DFT results

compound; space group; method; theoretical energy band gap [eV]
trigonal CoTiTeO6; P-31c; HSE06; 3.5